We ran PBEsol on r2SCAN+rVV10 geometries on a free-standing (100) film of 6 cation layers cut from polar orthorhombic (Pca21) Hf0.5Zr0.5O2 (polar axis c, Hf and Zr in alternate planes, 1×2 cell, bare, doped with 2 In for Hf and 1 O vacancy per 51 Å² cell, dopants in the middle layers) (remark: not checked against measurements; the doped film is only metastable; includes a rearrangement of a face) and found that its incorporation energy per In dopant from C-type In<sub>2</sub>O<sub>3</sub>, with monoclinic HfO<sub>2</sub> as by-product is 0.745 eV per In.

We ran r2SCAN on r2SCAN+rVV10 geometries on a freestanding anatase-phase (I41/amd) TiO<sub>2</sub> nanosheet with (101) faces and 6 cation layers (2 × 1 lateral supercell, no passivation, In_Ti ×2 and V_O ×1 per 39 Å² cell, dopants in the outermost cation plane) (remark: not checked against measurements) and found that its solution energy (taking up bixbyite In2O3 and giving off rutile TiO2) is 1.183 eV per In and its doping-induced shift of the dopant-side vacuum level relative to the far-side vacuum level is -0.59 eV.